With DFT-PBEsol, we obtain for monoclinic CoNi2Cu3Al6 intermetallic [Pm] (+1.5% biaxial strain in the (001) plane) a density of states within about 0.4 eV of the Fermi level of 0.323 states/eV per atom, a largest spin moment on one atom of 0.080 μB, an energy relative to the unstrained cell of 3.592 meV/atom, a mean in-plane stress, positive in tension of 3.196 GPa and a spin polarisation near the Fermi level of -2.19 %.
Calculations on orthorhombic Ba4AsI5 [Immm] with DFT-PBEsol (remark: doubtful) yield a hole mass (harmonic mean over directions) of 2.233 m_e.